Simulation summary

MoTiSSe3 (P3m1), using the WMoSSe3 cell parameters
functional: PBE+D3(BJ)
electronic DOS in a window of about ±0.2 eV centered on the Fermi energy: 0.250 states/eV per atom

L12 TiPd3 (Pm-3m)
functional: PBE
remark: doubtful
electronic DOS in a window of about ±0.2 eV centered on the Fermi energy: 0.357 states/eV per atom